At the r²SCAN level, RhZr2Te6 in R-3m shows an atomic volume of 30.4 Å3/atom.